Crystal & Symmetry & Functional & Remark & Effective mass of electrons [mₑ] \\
\hline
C6H8N2 & P21/c & rVV10 & - & 1.90 \\
C11H20N2Te3 & No. 1 & rVV10 & doubtful & 3.47 \\